GGA-PBEsol run on NaErO2 (I4_1/amd, tetragonal) finished: DOS within ~0.2 eV of EF = 1.649 states/eV per atom, near-EF spin polarization = -100 %, largest on-site spin moment = 2.821 μ_B
LDA run on CO2 (P4_2/mnm, tetragonal) (remark: doubtful) finished: orientationally averaged effective hole mass (harmonic average) = 2.793 m0